First-principles data

r2SCAN+rVV10 predicts that a T-phase (P42/nmc) ZrO$_{2}$ (001) film with 7 layers of metal ions and vacuum on both sides (3.6 x 3.6 x 5.2 Å reference cell for hkl, uncovered surfaces) (remark: not checked against measurements; the k-mesh can miss a band edge) has an E$_{vac}$ − E$_{CBM}$(bulk) averaged over both faces of 3.55 eV.

r2SCAN+rVV10 predicts that a vacuum-separated Hf$_{0.5}$Zr$_{0.5}$O$_{2}$ ($\bar{1}$11) slab containing 5 cation layers and constructed from the monoclinic structure (space group P21/c) (alternating Hf and Zr planes, 6 H$_{2}$O adsorbed per 44 Å² cell on each surface) (remark: not checked against measurements; some molecules are loosely bound and turn easily; sensitive to the arrangement of H; the k-mesh can miss a band edge) has an E$_{vac}$ − E$_{CBM}$(bulk) at the surface with the higher vacuum level of 1.34 eV and an electron affinity χ of the lower-E$_{vac}$ face, referenced to the bulk conduction band minimum of 1.30 eV.

one-shot HSE06 on r2SCAN+rVV10 orbitals and geometries predicts that a free-standing (110) film of 2 cation layers cut from non-polar orthorhombic (Pbcn) HfO2 (indexed on a 4.9 × 5.7 × 5.2 Å cell, bare) (remark: not checked against measurements; the k-mesh can miss a band edge) has an E$_{vac}$ − E$_{CBM}$(bulk) averaged over both faces of 1.28 eV.